PtAu2O5 (space group P21/m) by DFT-r2SCAN → crystallographic density Dx 9.11 g cm⁻³, energy relative to the most stable decomposition products 51 meV per atom, cohesion energy 3.61 eV atom⁻¹, N(EF) 0.19 per eV per atom
Ag3ScZrTe5 (space group C222_1) by r2SCAN+rVV10 → crystallographic density Dx 6.98 g cm⁻³, energy relative to the most stable decomposition products 97 meV per atom, cohesion energy 3.84 eV atom⁻¹
Sc4Si3 (space group Pnma) by DFT-r2SCAN → crystallographic density Dx 3.28 g cm⁻³, energy relative to the most stable decomposition products 88 meV per atom, cohesion energy 5.05 eV atom⁻¹, N(EF) 0.54 per eV per atom
MnFe2O4 (space group P-3m1) by r2SCAN+U+rVV10 → crystallographic density Dx 4.81 g cm⁻³ [experiment: MnFe2O4 (spinel, Fd-3m): density 5 g/cm³ (X-ray density)]
Ta3SiBi2 (space group Cmce) by r2SCAN+rVV10 → crystallographic density Dx 12.44 g cm⁻³, energy relative to the most stable decomposition products 187 meV per atom, cohesion energy 5.96 eV atom⁻¹, N(EF) 0.45 per eV per atom
Sc2ZrTaN5 (space group P-1) by DFT-r2SCAN → crystallographic density Dx 6.38 g cm⁻³, energy relative to the most stable decomposition products 62 meV per atom, cohesion energy 6.83 eV atom⁻¹
Ni2HfZrS6 (space group C2/m), no spin by r2SCAN+rVV10 → crystallographic density Dx 4.74 g cm⁻³, cohesion energy 5.18 eV atom⁻¹, N(EF) 0.612 per eV per atom
Lu2MoO5 (space group P42/m) by DFT-r2SCAN → crystallographic density Dx 8.59 g cm⁻³, energy relative to the most stable decomposition products 54 meV per atom, cohesion energy 6.74 eV atom⁻¹
Ti3VN4 (space group Pm-3m) by DFT-r2SCAN → crystallographic density Dx 5.54 g cm⁻³, energy relative to the most stable decomposition products 1 meV per atom, cohesion energy 6.53 eV atom⁻¹, N(EF) 0.29 per eV per atom
Zr3O7 (space group Pmmn) by r2SCAN+rVV10 → crystallographic density Dx 5.44 g cm⁻³, energy relative to the most stable decomposition products 47 meV per atom, cohesion energy 7.17 eV atom⁻¹
CaAgCuCl4 (space group Pnma) by DFT-r2SCAN → crystallographic density Dx 3.49 g cm⁻³, energy relative to the most stable decomposition products 31 meV per atom, cohesion energy 3.51 eV atom⁻¹
LiSiBO4 (space group I-4) by DFT-r2SCAN → crystallographic density Dx 2.77 g cm⁻³, cohesion energy 6.17 eV atom⁻¹
SrMn3O4 (space group I-42m) by r2SCAN+U → crystallographic density Dx 4.74 g cm⁻³, energy relative to the most stable decomposition products 76 meV per atom
BiScO3 (space group P2_1/c), no spin by r2SCAN+U+rVV10 → crystallographic density Dx 7.45 g cm⁻³
Li2MgO2 (space group I-42d) by DFT-r2SCAN → crystallographic density Dx 2.27 g cm⁻³, cohesion energy 4.31 eV atom⁻¹
BPTeSe3 (space group R3m) by r2SCAN+rVV10 → crystallographic density Dx 5.18 g cm⁻³, energy relative to the most stable decomposition products 218 meV per atom, cohesion energy 3.36 eV atom⁻¹, N(EF) 0.29 per eV per atom